First-principles data

Formula & System & Functional & Remark & Energy change on moving La from the middle of the film to the given site (negative if favorable) [eV per La] \\
\hline
a free-standing (001) film of 6 cation layers cut from monoclinic (P21/c) HfO2 & 2×1 cell, bare, doped with 1 La for Hf and 1 F for O per 53 Å² cell, dopants in the outermost cation layer & one-shot HSE06 on r2SCAN+rVV10 orbitals and geometries & the same calculation in r2SCAN+rVV10 missed its lab check & -3.033 \\
a free-standing (100) film of 6 cation layers cut from polar orthorhombic (Pca21) ZrO2 & polar axis c, 1×2 cell, bare, doped with 1 La for Zr and 1 F for O per 51 Å² cell, dopants in the outermost cation layer & r2SCAN+rVV10 & this method missed its lab check; the doped film is only metastable & -2.095 \\
a free-standing (111) film of 6 cation layers cut from monoclinic (P21/c) Hf0.5Zr0.5O2 & Hf and Zr in alternate planes, bare, doped with 2 La for Hf and 1 O vacancy per 49 Å² cell, dopants in the second cation layer & r2SCAN+rVV10 & this method missed its lab check & -0.733 \\